compound  symmetry  case  method  bond distance r_Cd–Te (bond with the largest elongation, shear strain 0%) [angstrom]  bond distance r_Cd–Te (bond with the largest elongation, shear strain 1.4%) [angstrom]  bond distance r_Cd–Te (bond with the largest elongation, shear strain 3.5%) [angstrom]  bond distance r_Cd–Te (bond with the largest elongation, shear strain 7%) [angstrom]  bond distance r_Cd–Te (bond with the largest elongation, shear strain 10.5%) [angstrom]  bond distance r_Cd–Te (bond with the largest elongation, shear strain 14%) [angstrom]
CdTe  F-43m  under (111)[11-2] shear, all other stress components relaxed  r2SCAN  2.838  2.839  2.841  2.845  2.849  2.854